Calculated properties

Crystal	Space group	System	Functional	Result	expt.
Cs3AuO	Pm-3m	-	r²SCANh	formation enthalpy -0.76 eV/atom	-
La2 Ni9 Zn8	R-3m, #166	-	r2SCAN meta-GGA	formation enthalpy -0.24 eV/atom	-
PaB4	P4/mbm	-	DFT (PBE)	mean atomic volume 10.1 Å3/atom	-
CoF3	R-3c	-	r²SCAN+rVV10	calculated Eg^dir 1.10 eV	-
Br1 Mo3 Te3	R-3, #148	-	r²SCAN+rVV10	density 6.88 g cm⁻³; energy relative to competing phases 7 meV per atom; atomization energy per atom 4.24 eV/atom	-
Bi1 Te2 Tl1	R-3m, #166	spin polarization neglected	r²SCAN+rVV10	density 8.00 g cm⁻³; atomization energy per atom 2.82 eV/atom	Bi1 Te2 Tl1 (rhombohedral, R-3m): density 8.06 g/cm³ (experimental density)
Cr2 Cs1 F6 Rb1	P4/m, #83	-	r²SCAN+U	formation enthalpy -2.88 eV/atom	-
Mn4 O3	I222, #23	-	r2SCAN meta-GGA	mean atomic volume 12.8 Å3/atom	-
MnV4N5	Cmcm	-	r2SCAN meta-GGA	max. atomic moment 3.06 μ_B; energy of the lowest non-ferromagnetic order relative to the ferromagnetic state -109.2 meV per magnetic atom	-
inverse spinel NiMn2O4	Imma, #74	transition: Curie	r²SCAN+U fit to orders, Monte Carlo	Curie temperature from energy mapping 230 K	NiMn2O4 (Fd-3m): Curie temperature 116 K (cation distribution parameter y = 0.93)
Ag1 S2 Y1	R-3m, #166	-	r²SCAN+rVV10	formation enthalpy -1.54 eV/atom	-
YThW2N6	Imm2	-	r2SCAN meta-GGA	B0 271 GPa	-